Compound & Space group & Case & Theory & Remark & Result \\
\hline
Ni3Fe & I4/mmm & (100) surface, 3.5 Å film & PET-OMat-S (machine-learned potential) & - & surface formation energy 2.42 J/m² \\
Hg$_2$S$_2$TeZn & Cm & Te$_\text{Zn}^{×}$, vs. pure elements, 30 atoms/cell & DFT-LDA & doubtful: it includes the strain energy of another functional's geometry & defect formation energy 2.75 eV \\
shandite (Ni$_3$Pb$_2$S$_2$) & - & In$_\text{Pb}$ (8-fold site), 1/8 substitution & DFT (PBEsol) & - & energy of substitution -0.32 eV \\
Al$_5$GaSb$_6$ & P3m1 & Zn$_\text{Al}$ (site 1 of 5), 1/15 substitution & DFT (r2SCAN) & - & calculated largest gap near E$_F$ 0.725 eV; calculated highest occupied to lowest unoccupied eigenvalue gap 0.000 eV \\